Computed values

GeIrNb (001) surface (No. 62), Nb-terminated, with Ge beneath
functional: DFT-r2SCAN
surface energy σ: 2.52 J/m^2